First-principles data

compound	space group	theory	net moment [μB per atom]
ReWS3Se	P3m1	LAK	0.2